Calculated properties

1. AlIn5Mg4 [P4/m]: r2SCAN imaginary dielectric function ε2 (interband only) at 3 eV 5.9, imaginary dielectric function ε2 (interband only) at 5 eV 1.1
2. NiCoTa4 [P4/mcc]: r2SCAN imaginary dielectric function ε2 (interband only) at 3 eV 19, imaginary dielectric function ε2 (interband only) at 5 eV 13
3. Sn2Hf6P [P-62m]: r2SCAN imaginary dielectric function ε2 (interband only) at 3 eV 11, imaginary dielectric function ε2 (interband only) at 5 eV 8.7
4. GaIrCaSr [R3m]: r2SCAN+rVV10 imaginary dielectric function ε2 (interband only) at 0.5 eV 99, imaginary dielectric function ε2 (interband only) at 0.75 eV 40, imaginary dielectric function ε2 (interband only) at 1 eV 15, imaginary dielectric function ε2 (interband only) at 1.25 eV 8.0, imaginary dielectric function ε2 (interband only) at 1.5 eV 5.7, imaginary dielectric function ε2 (interband only) at 2 eV 11
5. Rh2CaP2 [I4/mmm]: r2SCAN imaginary dielectric function ε2 (interband only) at 0.5 eV 42, imaginary dielectric function ε2 (interband only) at 0.75 eV 33, imaginary dielectric function ε2 (interband only) at 1 eV 30, imaginary dielectric function ε2 (interband only) at 1.25 eV 24, imaginary dielectric function ε2 (interband only) at 1.5 eV 22, imaginary dielectric function ε2 (interband only) at 2 eV 17
6. IrYb [Pm-3m]: r2SCAN imaginary dielectric function ε2 (interband only) at 3 eV 6.7, imaginary dielectric function ε2 (interband only) at 5 eV 10
7. In3PdRhTi3 [P-6]: r2SCAN imaginary dielectric function ε2 (interband only) at 0.5 eV 63, imaginary dielectric function ε2 (interband only) at 0.75 eV 46, imaginary dielectric function ε2 (interband only) at 1 eV 47, imaginary dielectric function ε2 (interband only) at 1.25 eV 38, imaginary dielectric function ε2 (interband only) at 1.5 eV 30, imaginary dielectric function ε2 (interband only) at 2 eV 20
8. AgRh2NiSc4 [R-3m]: r2SCAN imaginary dielectric function ε2 (interband only) at 0.5 eV 96, imaginary dielectric function ε2 (interband only) at 0.75 eV 39, imaginary dielectric function ε2 (interband only) at 1 eV 16, imaginary dielectric function ε2 (interband only) at 1.25 eV 10, imaginary dielectric function ε2 (interband only) at 1.5 eV 9.1, imaginary dielectric function ε2 (interband only) at 2 eV 8.0
9. La3Pt4Ge4 [Immm]: r2SCAN imaginary dielectric function ε2 (interband only) at 3 eV 10, imaginary dielectric function ε2 (interband only) at 5 eV 9.0
10. In3Mg5 [Fmmm]: r2SCAN imaginary dielectric function ε2 (interband only) at 3 eV 6.2, imaginary dielectric function ε2 (interband only) at 5 eV 1.0
11. LaIrGeP [P4/nmm]: r2SCAN imaginary dielectric function ε2 (interband only) at 0.5 eV 1.2, imaginary dielectric function ε2 (interband only) at 0.75 eV 1.6, imaginary dielectric function ε2 (interband only) at 1 eV 4.9, imaginary dielectric function ε2 (interband only) at 1.25 eV 8.2, imaginary dielectric function ε2 (interband only) at 1.5 eV 8.9, imaginary dielectric function ε2 (interband only) at 2 eV 10
12. Rh5Sc2P2 [P4/mmm]: r2SCAN imaginary dielectric function ε2 (interband only) at 3 eV 14, imaginary dielectric function ε2 (interband only) at 5 eV 9.2
13. Al6Zn2Ag [C2/c]: r2SCAN imaginary dielectric function ε2 (interband only) at 3 eV 7.1, imaginary dielectric function ε2 (interband only) at 5 eV 1.6
14. Sn3Pt4MgBa2 [P-4m2]: r2SCAN imaginary dielectric function ε2 (interband only) at 0.5 eV 71, imaginary dielectric function ε2 (interband only) at 0.75 eV 43, imaginary dielectric function ε2 (interband only) at 1 eV 25, imaginary dielectric function ε2 (interband only) at 1.25 eV 19, imaginary dielectric function ε2 (interband only) at 1.5 eV 16, imaginary dielectric function ε2 (interband only) at 2 eV 13
15. Ga5ZrSc4 [P4/mmm]: r2SCAN imaginary dielectric function ε2 (interband only) at 0.5 eV 38, imaginary dielectric function ε2 (interband only) at 0.75 eV 31, imaginary dielectric function ε2 (interband only) at 1 eV 33, imaginary dielectric function ε2 (interband only) at 1.25 eV 23, imaginary dielectric function ε2 (interband only) at 1.5 eV 17, imaginary dielectric function ε2 (interband only) at 2 eV 18
16. RhTiGe [Pnma]: r2SCAN imaginary dielectric function ε2 (interband only) at 0.5 eV 18, imaginary dielectric function ε2 (interband only) at 0.75 eV 26, imaginary dielectric function ε2 (interband only) at 1 eV 39, imaginary dielectric function ε2 (interband only) at 1.25 eV 34, imaginary dielectric function ε2 (interband only) at 1.5 eV 29, imaginary dielectric function ε2 (interband only) at 2 eV 26
17. Ti4ON3 [Pm-3m]: r2SCAN imaginary dielectric function ε2 (interband only) at 0.5 eV 70, imaginary dielectric function ε2 (interband only) at 0.75 eV 16, imaginary dielectric function ε2 (interband only) at 1 eV 8.5, imaginary dielectric function ε2 (interband only) at 1.25 eV 6.5, imaginary dielectric function ε2 (interband only) at 1.5 eV 4.5, imaginary dielectric function ε2 (interband only) at 2 eV 2.7
18. Al2CuPtNi2Ti2 [P-4m2]: r2SCAN imaginary dielectric function ε2 (interband only) at 0.5 eV 85, imaginary dielectric function ε2 (interband only) at 0.75 eV 36, imaginary dielectric function ε2 (interband only) at 1 eV 23, imaginary dielectric function ε2 (interband only) at 1.25 eV 19, imaginary dielectric function ε2 (interband only) at 1.5 eV 17, imaginary dielectric function ε2 (interband only) at 2 eV 13
19. Ba2Pd4Ga3Si [P-4m2]: r2SCAN imaginary dielectric function ε2 (interband only) at 3 eV 5.6, imaginary dielectric function ε2 (interband only) at 5 eV 5.7
20. Ni6ZrGe6 [P6/mmm]: r2SCAN imaginary dielectric function ε2 (interband only) at 0.5 eV 40, imaginary dielectric function ε2 (interband only) at 0.75 eV 23, imaginary dielectric function ε2 (interband only) at 1 eV 20, imaginary dielectric function ε2 (interband only) at 1.25 eV 27, imaginary dielectric function ε2 (interband only) at 1.5 eV 23, imaginary dielectric function ε2 (interband only) at 2 eV 23
21. Cu3Sn [I4/mmm]: r2SCAN imaginary dielectric function ε2 (interband only) at 0.5 eV 56, imaginary dielectric function ε2 (interband only) at 0.75 eV 34, imaginary dielectric function ε2 (interband only) at 1 eV 33, imaginary dielectric function ε2 (interband only) at 1.25 eV 27, imaginary dielectric function ε2 (interband only) at 1.5 eV 15, imaginary dielectric function ε2 (interband only) at 2 eV 11
22. Pt9ZrY2 [P4/mmm]: r2SCAN imaginary dielectric function ε2 (interband only) at 0.5 eV 13, imaginary dielectric function ε2 (interband only) at 0.75 eV 14, imaginary dielectric function ε2 (interband only) at 1 eV 10, imaginary dielectric function ε2 (interband only) at 1.25 eV 21, imaginary dielectric function ε2 (interband only) at 1.5 eV 16, imaginary dielectric function ε2 (interband only) at 2 eV 31
23. RhZn2 [Pnma]: r2SCAN imaginary dielectric function ε2 (interband only) at 0.5 eV 49, imaginary dielectric function ε2 (interband only) at 0.75 eV 31, imaginary dielectric function ε2 (interband only) at 1 eV 20, imaginary dielectric function ε2 (interband only) at 1.25 eV 21, imaginary dielectric function ε2 (interband only) at 1.5 eV 24, imaginary dielectric function ε2 (interband only) at 2 eV 20
24. Mn3LiS4F2 [P-3m1]: r2SCAN+rVV10 imaginary dielectric function ε2 (interband only) at 0.5 eV 3.5, imaginary dielectric function ε2 (interband only) at 0.75 eV 7.8, imaginary dielectric function ε2 (interband only) at 1 eV 5.1, imaginary dielectric function ε2 (interband only) at 1.25 eV 3.5, imaginary dielectric function ε2 (interband only) at 1.5 eV 5.5, imaginary dielectric function ε2 (interband only) at 2 eV 6.1